Computed values

r2SCAN shifted to the HSE06 gap predicts that Co2KSe2 in #139 has a computed onset above band gap of 0.11 eV, an onset of direct absorption at 10 per μm of 1.77 eV, a direct absorption at 589 nm of 31 per μm and an efficiency of an ideal solar cell 0.5 μm thick by direct absorption of 28.2 %.
r2SCAN with spin–orbit coupling predicts that Ir2Sr3O9 in #167 has an orbital moments (spins along c, Ir) of -0.040 μB and an orbital moments (spins along a, Ir) of -0.011 μB.
r2SCAN+rVV10 with HSE06 band edges predicts that interstitial Te in Ge2TeSe in R3m (in the growth that favours it most) (remark: further charges may be stable) has a formation energy with Fermi level in mid gap of 0.45 eV.
HSE06 predicts that a bismuth-site vacancy in BiCa2SrN in #123 (remark: further charges may be stable) has a transition level above valence band (+2/+1) of 0.09 eV, a transition level below conduction band (+2/+1) of 0.74 eV, a transition level above valence band (+1/0) of 0.83 eV and a transition level below conduction band (+1/0) of 0.00 eV.
r2SCAN with spin–orbit coupling predicts that MnPd4Au3 in I4/mmm has an orbital moments (spins along c, Mn) of 0.012 μB, an orbital moments (spins along a, Mn) of 0.016 μB and an orbital moments (spins along a, Pd) of 0.005 μB.
r2SCAN predicts that RbZr2(PO4)3 in R-3c (at 300 K) has a frequency below which heat is carried in 100 nm grains (90%) of 303 cm-1.
r2SCAN gives Ga2Ca2Sr in #12 a quadrupole coupling size (Ca) of 3.46 MHz, a highest NQR line (Ca) of 0.731 MHz, a field gradient Vzz (Ga) of 4.22 ×10²¹ V/m², a field gradient's asymmetry (Ga) of 0.56, a quadrupole coupling size (Ga) of 17.4 MHz and a highest NQR line (Ga) of 9.17 MHz.
r2SCAN with HSE06 band edges predicts that Ho on Na's site in RbNa2TmF6 in R3 (site 3a at 0 0 0.22) has an emission width at 300 K (hole capture at charge +1) of 0.76 eV.